DFT results

According to HSE06, Ga3AlN2As2 in Cm has an E_form of -0.30 eV per atom.
At the LDA level, Sc2ZrAlC in P4/mmm shows an E_form of -0.64 eV per atom.
At the PET-OMat-S (machine-learned potential) level, Ti2Cu2Si2AsP in P4mm shows an E_form of -0.52 eV per atom.
At the LDA level, TiSi2C3 in Imm2 (remark: doubtful: it includes the strain energy of another functional's geometry) shows an E_form of -0.08 eV per atom.
At the LDA level, BeZnTe2 in I-42d shows an E_form of -0.37 eV per atom.
At the r2SCAN level, In2Al3N5 in I-4m2 shows an E_form of -0.93 eV per atom.
At the HSE06 level, BaAuGa2Al in I-4m2 shows an E_form of -0.49 eV per atom.
According to PBEsol, Pb2Si3C3 in Pm has an E_form of 0.34 eV per atom.
At the r2SCAN level, CrGa2Se4 in P-3m1 (remark: doubtful: it includes the strain energy of another functional's geometry) shows an E_form of -0.70 eV per atom.
At the PET-OMAD-S (machine-learned potential) level, NbVMo2 in Fm-3m shows an E_form of -0.08 eV per atom.
According to PET-MAD-S 1.6+D3(BJ) (machine-learned potential), Ag2CdSnS4 in I-42m has an E_form of -0.50 eV per atom. In experiments on Ag2CdSnS4 (phase not stated), the formation enthalpy is -383.3 kJ/mol (298 K).
According to HSE06, Cu5Ge in Cmmm has an E_form of -0.01 eV per atom.